Na4HgTe2 (P4/mmm)
functional: r2SCAN meta-GGA
density: 4.37 g/cm³
energy above competing phases: 47 meV/atom
cohesive energy: 2.25 eV/atom